Calculated properties

monoclinic Na5UO6 in C2/m by r²SCAN → rms displacement along one axis at 298 K (Na) 0.123 Å, rms displacement along one axis at 298 K (U) 0.069 Å, rms displacement along one axis at 298 K (O) 0.095 Å
YB12 in Fm-3m by r²SCAN → rms displacement along one axis at 298 K (Y) 0.054 Å, rms displacement along one axis at 298 K (B) 0.063 Å
monoclinic Sr2SnO2S2 in C2/m by r²SCAN → rms displacement along one axis at 298 K (Sr) 0.094 Å, rms displacement along one axis at 298 K (Sn) 0.087 Å, rms displacement along one axis at 298 K (O) 0.092 Å, rms displacement along one axis at 298 K (S) 0.098 Å
rhombohedral AuCrF6 in R-3 by r²SCAN+U → rms displacement along one axis at 298 K (Au) 0.079 Å, rms displacement along one axis at 298 K (Cr) 0.078 Å, rms displacement along one axis at 298 K (F) 0.111 Å
trigonal BaInAlF6 in P3m1 by r²SCAN → rms displacement along one axis at 298 K (Ba) 0.117 Å, rms displacement along one axis at 298 K (In) 0.136 Å, rms displacement along one axis at 298 K (Al) 0.098 Å, rms displacement along one axis at 298 K (F) 0.135 Å
Ba3GeO5 in P4/ncc by r²SCAN → rms displacement along one axis at 298 K (Ba) 0.095 Å, rms displacement along one axis at 298 K (Ge) 0.077 Å, rms displacement along one axis at 298 K (O) 0.120 Å
cubic Na8HfSb4 in Fd-3m by r²SCAN+rVV10 → rms displacement along one axis at 298 K (Na) 0.172 Å, rms displacement along one axis at 298 K (Hf) 0.107 Å, rms displacement along one axis at 298 K (Sb) 0.124 Å
orthorhombic Y3Co2Ge3 in Cmcm by r²SCAN → rms displacement along one axis at 298 K (Y) 0.076 Å, rms displacement along one axis at 298 K (Co) 0.082 Å, rms displacement along one axis at 298 K (Ge) 0.076 Å
tetragonal chalcocite (Cu2S) by r²SCAN → rms displacement along one axis at 298 K (Cu) 0.119 Å, rms displacement along one axis at 298 K (S) 0.099 Å
rhombohedral KScSeS in R3m by r²SCAN → rms displacement along one axis at 298 K (K) 0.120 Å, rms displacement along one axis at 298 K (Sc) 0.091 Å, rms displacement along one axis at 298 K (Se) 0.089 Å, rms displacement along one axis at 298 K (S) 0.090 Å
rhombohedral CoMn2TiO6 in R3 by r²SCAN+U → rms displacement along one axis at 298 K (Co) 0.071 Å, rms displacement along one axis at 298 K (Mn) 0.066 Å, rms displacement along one axis at 298 K (Ti) 0.064 Å, rms displacement along one axis at 298 K (O) 0.074 Å
rhombohedral ZrS2 in R-3m by r²SCAN+rVV10 → rms displacement along one axis at 298 K (Zr) 0.095 Å, rms displacement along one axis at 298 K (S) 0.085 Å
monoclinic NiSeO3·2H2O in P21/c by r²SCAN+U → rms displacement along one axis at 298 K (Ni) 0.087 Å, rms displacement along one axis at 298 K (H) 0.166 Å, rms displacement along one axis at 298 K (Se) 0.085 Å, rms displacement along one axis at 298 K (O) 0.109 Å
hexagonal SrSnSi3O9 in P-6c2 by r²SCAN → rms displacement along one axis at 298 K (Sr) 0.104 Å, rms displacement along one axis at 298 K (Sn) 0.065 Å, rms displacement along one axis at 298 K (Si) 0.065 Å, rms displacement along one axis at 298 K (O) 0.090 Å
rhombohedral VBSe3 in R-3 by r²SCAN+rVV10 → rms displacement along one axis at 298 K (V) 0.093 Å, rms displacement along one axis at 298 K (B) 0.094 Å, rms displacement along one axis at 298 K (Se) 0.089 Å
SrFe2As2 in I4/mmm by r²SCAN → rms displacement along one axis at 298 K (Sr) 0.108 Å, rms displacement along one axis at 298 K (Fe) 0.094 Å, rms displacement along one axis at 298 K (As) 0.093 Å
In3CrO6 in R-3 by r²SCAN+U → rms displacement along one axis at 298 K (In) 0.062 Å, rms displacement along one axis at 298 K (Cr) 0.058 Å, rms displacement along one axis at 298 K (O) 0.073 Å
hexagonal Ba2TeS in P63/mmc by r²SCAN+rVV10 → rms displacement along one axis at 298 K (Ba) 0.109 Å, rms displacement along one axis at 298 K (Te) 0.110 Å, rms displacement along one axis at 298 K (S) 0.112 Å
K6Na2MnW6O24·12H2O in R-3m by r²SCAN+U → rms displacement along one axis at 298 K (K) 0.143 Å, rms displacement along one axis at 298 K (Na) 0.142 Å, rms displacement along one axis at 298 K (Mn) 0.090 Å, rms displacement along one axis at 298 K (W) 0.102 Å, rms displacement along one axis at 298 K (O) 0.132 Å, rms displacement along one axis at 298 K (H) 0.191 Å
tetragonal Ag2GaAlO4 in I-4 by r²SCAN → rms displacement along one axis at 298 K (Ag) 0.149 Å, rms displacement along one axis at 298 K (Ga) 0.089 Å, rms displacement along one axis at 298 K (Al) 0.087 Å, rms displacement along one axis at 298 K (O) 0.106 Å
β-YAl3 in R-3m by r²SCAN → rms displacement along one axis at 298 K (Y) 0.070 Å, rms displacement along one axis at 298 K (Al) 0.086 Å
Al2TeSe4 in I4/m by r²SCAN+rVV10 → rms displacement along one axis at 298 K (Al) 0.105 Å, rms displacement along one axis at 298 K (Te) 0.110 Å, rms displacement along one axis at 298 K (Se) 0.103 Å
NaSr3RhO6 in R-3c by r²SCAN → rms displacement along one axis at 298 K (Na) 0.095 Å, rms displacement along one axis at 298 K (Sr) 0.078 Å, rms displacement along one axis at 298 K (Rh) 0.059 Å, rms displacement along one axis at 298 K (O) 0.084 Å
orthorhombic YNiSn in Pnma by r²SCAN → rms displacement along one axis at 298 K (Y) 0.085 Å, rms displacement along one axis at 298 K (Ni) 0.095 Å, rms displacement along one axis at 298 K (Sn) 0.080 Å